DFT results

hydrogenated amorphous silicon carbonitride (SiCN:H) with 39% H (modelled as Si36N22C28H54), reaction Si-N + H2O → Si-OH + H-N of one molecule with one Si-N bond, at one 1.72 Å bond picked as typical, with the attacked Si bonded to 4 N, and the leaving N to 3 Si at angles of 120° and 127° to the bond, with the molecule beside it, before it reacts
functional: r2SCAN+rVV10
remark: the glass is a bond-switching model
separation between the Si under attack and the departing N: 1.72 angstrom
Si–O_mol distance at the attacked Si: 4.72 angstrom
distance of the transferred hydrogen atom from the molecule's oxygen atom: 0.97 angstrom
N(leaving)–H(transferred) distance: 4.00 angstrom

hydrogenated amorphous silicon nitride (a-SiN:H, 20 at.% H, Si₄₄N₆₂H₂₆ supercell), reaction Si-N + H2O → Si-OH + H-N of one molecule with one Si-N bond, product, from one representative scissile bond (1.76 Å) with the attacked Si centre bound to 4 N and the leaving-group N bound to 3 Si at 120° and 122° to the scissile bond
functional: r2SCAN+rVV10
remark: the glass is a bond-switching model; other bonds change too; the attacked bond doesn't fully break
separation between the Si under attack and the departing N: 1.95 angstrom
Si–O_mol distance at the attacked Si: 1.85 angstrom
distance of the transferred hydrogen atom from the molecule's oxygen atom: 2.00 angstrom
N(leaving)–H(transferred) distance: 1.03 angstrom

amorphous-phase Si₃N₄, reaction Si-N + H2 → Si-H + H-N of one molecule with one Si-N bond, at one 1.66 Å bond picked for a low transition state and for a low product, with the attacked Si bonded to 4 N, and the leaving N to 2 Si at an angle of 113° to the bond, in the product
functional: r2SCAN+rVV10
remark: a learned potential made the glass; the attacked bond doesn't fully break
separation between the Si under attack and the departing N: 1.90 angstrom
Si–H distance (attacked atom to the molecule's attacking atom): 1.51 angstrom
distance between the attacking H of the molecule and the transferred H: 3.82 angstrom
N(leaving)–H(transferred) distance: 1.01 angstrom

Si₂₈B₂₄N₅₄C₈H₁₀ model of amorphous SiBCN with 8 at.% hydrogen, reaction Si-N + H2 → Si-H + H-N of one molecule with one Si-N bond, at one 1.77 Å bond picked as typical, with the attacked Si bonded to 4 N, and the leaving N to 1 B and 2 Si at angles of 110° and 130° to the bond, in the product
functional: r2SCAN+rVV10
remark: the glass is a bond-switching model; other bonds change too; the attacked bond doesn't fully break
separation between the Si under attack and the departing N: 2.04 angstrom
Si–H distance (attacked atom to the molecule's attacking atom): 1.60 angstrom
distance between the attacking H of the molecule and the transferred H: 3.05 angstrom
N(leaving)–H(transferred) distance: 1.03 angstrom